Computed values

Sr9Ge3N2 (P-3m1, No. 164)
functional: DFT (r2SCAN)
electric field gradient V_zz at N: 0.13 ×10²¹ V/m²
asymmetry parameter η of the N EFG tensor: 0.00
magnitude of C_Q(N): 0.064 MHz
max. NQR freq. (N): 0.048 MHz

CaSr2S3 (Immm, No. 71)
functional: r²SCAN+rVV10
ΔE(VB1–VB2): 0.00 eV